{"compound": "HfO2", "system": "O primary knock-on atom (PKA), m-phase (baddeleyite), a < b < c, β = 99°, 3 hafnium neighbours, supercell of 192 atoms at 0 K, launched along [0.28 -0.91 -1], 45° from pointing at a bonded neighbour, closest approach of the path line 0.3 Å to the O atom 2.5 Å ahead", "method": "r²SCAN molecular dynamics", "peak kinetic energy of any non-PKA atom (11.9 eV recoil) [eV]": 2.2, "peak kinetic energy of any non-PKA atom (17.2 eV recoil) [eV]": 3.8, "peak kinetic energy of any non-PKA atom (20.6 eV recoil) [eV]": 5.2, "peak kinetic energy of any non-PKA atom (24.8 eV recoil) [eV]": 8.0, "peak kinetic energy of any non-PKA atom (29.7 eV recoil) [eV]": 11.3, "peak kinetic energy of any non-PKA atom (35.7 eV recoil) [eV]": 15.7}
{"compound": "AlAs", "space_group": "F-43m", "system": "Al primary knock-on atom (PKA), PKA bonded to 4 As, 144-atom supercell, T = 0 K, recoil about 3° off [111] and 3° from the direction to a bonded neighbor, impact parameter 0.1 Å with the As atom 2.5 Å ahead", "method": "r²SCAN molecular dynamics", "peak kinetic energy of any non-PKA atom (6.91 eV recoil) [eV]": 3.7, "peak kinetic energy of any non-PKA atom (8.29 eV recoil) [eV]": 4.5, "peak kinetic energy of any non-PKA atom (9.95 eV recoil) [eV]": 5.6, "peak kinetic energy of any non-PKA atom (11.9 eV recoil) [eV]": 6.9, "peak kinetic energy of any non-PKA atom (14.3 eV recoil) [eV]": 8.5, "peak kinetic energy of any non-PKA atom (17.2 eV recoil) [eV]": 10.4}
{"compound": "Al2O3", "system": "Al primary knock-on atom (PKA), corundum, PKA CN = 6 (O), N = 190 atoms, T = 0 K, impulse ~3° off [000-1] and 61° off a PKA→ligand vector, impact parameter b = 0.2 Å for the Al atom 3.8 Å ahead", "method": "r²SCAN molecular dynamics", "peak kinetic energy of any non-PKA atom (4.8 eV recoil) [eV]": 0.2, "peak kinetic energy of any non-PKA atom (5.76 eV recoil) [eV]": 0.2, "peak kinetic energy of any non-PKA atom (6.91 eV recoil) [eV]": 0.4, "peak kinetic energy of any non-PKA atom (8.29 eV recoil) [eV]": 0.5, "peak kinetic energy of any non-PKA atom (9.95 eV recoil) [eV]": 0.8, "peak kinetic energy of any non-PKA atom (11.9 eV recoil) [eV]": 1.3}
{"compound": "InGaAs2", "system": "recoiling In atom, CuAu-ordered zinc blende structure, bonded to 4 As, 144-atom cell at 0 K, kicked about 3° off [100], 56° from pointing at a bonded neighbour, on a line that passes 1.9 Å from the As atom 4.5 Å ahead", "method": "r²SCAN molecular dynamics", "peak kinetic energy of any non-PKA atom (6.91 eV recoil) [eV]": 0.6, "peak kinetic energy of any non-PKA atom (8.29 eV recoil) [eV]": 0.8, "peak kinetic energy of any non-PKA atom (9.95 eV recoil) [eV]": 0.9, "peak kinetic energy of any non-PKA atom (11.9 eV recoil) [eV]": 0.8, "peak kinetic energy of any non-PKA atom (14.3 eV recoil) [eV]": 1.7, "peak kinetic energy of any non-PKA atom (17.2 eV recoil) [eV]": 3.5}
{"compound": "GaSb", "space_group": "F-43m", "system": "Ga primary knock-on atom (PKA), PKA coordinated by 4 Sb, 144-atom supercell, 0 K, recoil direction [-1 -0.72 0.65], 11° from the direction to a bonded neighbor, impact parameter 0.5 Å with the Sb atom 2.6 Å ahead", "method": "r²SCAN molecular dynamics", "remark": "the pseudopotentials are a few % off in the closest collision", "peak kinetic energy of any non-PKA atom (14.3 eV recoil) [eV]": 9.3, "peak kinetic energy of any non-PKA atom (15.7 eV recoil) [eV]": 10.2}
{"compound": "Si2N2O", "system": "O primary knock-on atom (PKA), sinoite structure, axes c < b < a, PKA bonded to 2 Si, 200-atom supercell, 0 K, recoil about 3° off [100] and 18° from the nearest bond direction, impact parameter 0.5 Å to the Si atom 1.6 Å ahead", "method": "r²SCAN molecular dynamics", "peak kinetic energy of any non-PKA atom (11.9 eV recoil) [eV]": 5.9, "peak kinetic energy of any non-PKA atom (14.3 eV recoil) [eV]": 7.1, "peak kinetic energy of any non-PKA atom (17.2 eV recoil) [eV]": 8.9, "peak kinetic energy of any non-PKA atom (20.6 eV recoil) [eV]": 10.7, "peak kinetic energy of any non-PKA atom (24.8 eV recoil) [eV]": 13.1, "peak kinetic energy of any non-PKA atom (29.7 eV recoil) [eV]": 15.7}